Calculated properties

Compound & Symmetry & Case & Theory & Result \\
\hline
Mg$_{3}$Y$_{6}$Cu$_{2}$Ni & Cmmm, no. 65 & under biaxial strain of +1% in the (010) plane & DFT-PBEsol & electronic DOS in a window of about ±0.4 eV centered on the Fermi energy 0.848 states/eV per atom; total energy per atom referenced to zero strain 1.085 meV per atom; mean biaxial stress (tension positive) 0.782 GPa \\
La$_{2}$GdPb$_{9}$ & P-3m1, no. 164 & - & HISS & electronic DOS in a window of about ±0.4 eV centered on the Fermi energy 0.527 states/eV per atom; spin polarisation near the Fermi level 1.99 %; largest local magnetic moment (spin contribution) 7.217 μB; E$_{mix}$ (ref. GdPb$_{3}$ and LaPb$_{3}$, both Pm-3m) -1.615 meV per atom \\